- an extra H atom in amorphous Cu60Zr40, in one cell, at the highest saddle of the easiest endless path, with nearby atoms Cu 1.70, Zr 2.01, Zr 2.06 Å away, without zero-point energy: PBEsol on rescaled r²SCAN geometries (remark: the same calculation in r2SCAN missed its lab check on diffusion barriers; for H in metallic glasses such barriers are mostly above the measured ones; a learned potential made the glass) activation energy of permeation (per atom, from H2 gas) -0.24 eV, activation energy of diffusion 0.70 eV
- an extra F atom in amorphous Ru72B28, in one cell, at the highest saddle of the easiest endless path, with nearby atoms Ru 2.06, Ru 2.08, Ru 2.08, Ru 2.14, Ru 2.60 Å away, without zero-point energy: RPBE on rescaled r²SCAN geometries (remark: not checked against measurements; for H in metallic glasses such barriers are mostly above the measured ones; a learned potential made the glass) activation energy of permeation (per atom, from F2 gas) 1.96 eV
- single Cl atom inserted into amorphous Ta₇₅Si₂₅, average over simulation cells, zero-point energy not included: r2SCAN meta-GGA (remark: not checked against measurements; for H in metallic glasses such barriers are mostly above the measured ones; a learned potential made the glass) activation energy of permeation (per atom, from Cl2 gas) 3.15 eV
- single C atom inserted into amorphous WN, average over simulation cells, zero-point energy not included: RPBE on rescaled r²SCAN geometries (remark: not checked against measurements; a lower path may have been missed; a cell of the glass isn't fully settled; the settled glass's own saddles weren't calculated, which makes the barrier unsure; an unconverged hop may be higher; for H in metallic glasses such barriers are mostly above the measured ones; a learned potential made the glass) activation energy of permeation (per atom, from diamond) 3.21 eV
- single Ar atom inserted into amorphous Ru₅₀Ta₅₀, average over simulation cells, zero-point energy not included: r2SCAN meta-GGA (remark: not checked against measurements; the chain of hops may not join up in DFT; for H in metallic glasses such barriers are mostly above the measured ones; a learned potential made the glass) activation energy of permeation (per atom, from Ar gas) 9.06 eV
- single He atom inserted into amorphous Ta₃₆Si₁₄N₅₀, in one cell, at the highest saddle of the easiest endless path, with nearby atoms Ta 1.84, Si 2.06, N 2.17 Å away, without zero-point energy: PBEsol on rescaled r²SCAN geometries (remark: not checked against measurements; for H in metallic glasses such barriers are mostly above the measured ones; a learned potential made the glass) activation energy of permeation (per atom, from He gas) 3.68 eV, activation energy of diffusion 3.06 eV
- single Br atom inserted into amorphous TaN, in one cell, at the highest saddle of the easiest endless path, with nearby atoms Ta 2.44, Ta 2.52, Ta 2.57, N 2.63, N 2.63, N 2.67, N 2.73, N 2.74, Ta 2.93, Ta 3.04 Å away, without zero-point energy: r2SCAN meta-GGA (remark: not checked against measurements; for H in metallic glasses such barriers are mostly above the measured ones; a learned potential made the glass) activation energy of permeation (per atom, from Br2 gas) 5.09 eV